First-principles data

MnIrSn in F-43m; HSE06; bulk modulus B: 127 GPa
A15 Nb3Ge in Pm-3n; PBEsol; bulk modulus B: 189 GPa
Co5RuTa2 in Cmmm, no. 65; r²SCAN; bulk modulus B: 274 GPa
Cr2NiPd6 in Fmmm, no. 69; PET-OMat-S (machine-learned potential) (remark: not the ground state); bulk modulus B: 136 GPa
IrMoRe2Ta4 in Pmmm, no. 47; PET-OMAD-S (machine-learned potential); bulk modulus B: 263 GPa
CaPtZn2 in R3m; PET-OMat-S (machine-learned potential); bulk modulus B: 59 GPa
AgCl6LiMnPb in R3, no. 146; PET-OMat-S (machine-learned potential); bulk modulus B: 28 GPa
Pd4AuSn in C2/m; PBEsol; bulk modulus B: 181 GPa
MnFe4 in I4/mmm; MEAM (force field); bulk modulus B: 163 GPa
FrNa2P in Pmmn; PET-MAD-S 1.6 (machine-learned potential); bulk modulus B: 20 GPa
ordered GaSe0.75S0.25 in C2/m, no. 12; rVV10; bulk modulus B: 32 GPa
CuMnNi2 in I4/mmm, no. 139; PBEsol; bulk modulus B: 187 GPa